Simulation summary

C₁₃H₃₂Br₂N₂O₂ in P1 | r2SCAN+rVV10 | splitting of the top two valence bands 0.03 eV
Sc3Ag2In4 in C2/m | r2SCAN | intraband plasma frequency 3.49 eV | square root of the mean-square Fermi velocity 4.45 ×10⁵ m/s | figure of merit ρ_0λ 19.3 ×10⁻¹⁶ Ω m² | minimum plasma frequency 3.23 eV | maximum plasma frequency 3.87 eV | ρ_0λ along the best axis 17.2 ×10⁻¹⁶ Ω m²
Al₄Pd₃La₂Ge in P4̄m2 | r2SCAN | intraband plasma frequency 3.93 eV | square root of the mean-square Fermi velocity 4.53 ×10⁵ m/s | figure of merit ρ_0λ 15.6 ×10⁻¹⁶ Ω m² | minimum plasma frequency 2.10 eV | maximum plasma frequency 4.58 eV | ρ_0λ along the best axis 11.8 ×10⁻¹⁶ Ω m²
niobium ditelluride in Fmm2 | r2SCAN+rVV10 | wavelength of the reflectance dip 440 nm | reflectance at the dip 35 %
ZnAg₃Na₂ in R3̄m | r2SCAN | interband ε_2 at 0.5 eV 120 | interband ε_2 at 0.75 eV 98 | interband ε_2 at 1 eV 50 | interband ε_2 at 1.25 eV 33 | interband ε_2 at 1.5 eV 21 | interband ε_2 at 2 eV 7.2
BiPd₄As in P2₁/m | r2SCAN | volume-specific absorption cross-section σ_abs/V of a small sphere in H₂O (400–700 nm) 18 μm²/μm³ | volume-specific absorption cross-section σ_abs/V of a small sphere in H₂O (700–1350 nm) 5.2 μm²/μm³
RuRbH₂Cl₈ in P1̄ | r2SCAN+rVV10 | effective hole mass 18° away from the [11̄0] direction 4.0 m₀ | effective hole mass 19° away from the [110] direction 9.3 m₀ | effective mass of holes at 12° to the ab-plane normal 31 m₀
TlHSeO3 in P-1 | r2SCAN shifted to the HSE06 gap | refractive index extrapolated to infinite wavelength 1.97 | high-frequency relative permittivity 3.87 | RI at 589 nm 2.02 | static electronic birefringence 0.094 | Δn at 589 nm 0.097 | Abbe number 25